Calculated properties

the BePd/ZnO(10$\bar{1}$0) metal-semiconductor junction was studied in DFT (r2SCAN), where its interface energy equals -1.06 J/m².
the Pd/ZnTe(110) metal-semiconductor junction was studied in DFT (r2SCAN), where its interface energy equals -0.06 J/m².
the Au/3C-SiC(110) metal-semiconductor junction was studied in DFT (r2SCAN), where its interface energy equals 1.77 J/m².
Within DFT (r2SCAN), the Ta$_{5}$Si$_{3}$/Si(001) metal-semiconductor junction, with S segregated at the interface is found to have an interface energy of 1.34 J/m².
Within DFT (r2SCAN), the Hf$_{5}$Si$_{3}$/Si(111) metal-semiconductor junction, with Sn segregated at the interface is found to have an interface energy of 1.17 J/m².
the ScRe$_{2}$/GaP(001) metal-semiconductor junction was studied in DFT (r2SCAN), where its interface energy equals 0.21 J/m².
the ScCu/ZnO(0001) metal-semiconductor junction was studied in DFT (r2SCAN), where its interface energy equals -5.95 J/m².
Within DFT (r2SCAN), NiGa on ZnO(0001) is found to have an interface energy of 1.12 J/m².
Within DFT (r2SCAN), the HfSi$_{2}$/Si(001) metal-semiconductor junction, with Ir segregated at the interface is found to have an interface energy of 0.60 J/m².
CoSi on AlGaN2(000-1) was studied in DFT (r2SCAN), where its interface energy equals 1.91 J/m².
Within DFT (r2SCAN), CaMg2 on β-Ga2O3(100) is found to have an interface energy of -3.73 J/m².
the Sn/CdTe(001) metal-semiconductor junction was studied in DFT (r2SCAN), where its interface energy equals 0.50 J/m².
Within DFT (r2SCAN), Nb2AlC on 4H-SiC(0001) is found to have an interface energy of 0.51 J/m².
the NbCr$_{2}$/F-terminated diamond(111) metal-semiconductor junction was studied in DFT (r2SCAN), where its interface energy equals -2.94 J/m².
Within DFT (r2SCAN), the ErBi/c-BN(110) metal-semiconductor junction is found to have an interface energy of 2.81 J/m².
La4Rh3 on 3C-SiC(001) was studied in DFT (r2SCAN), where its interface energy equals 1.43 J/m².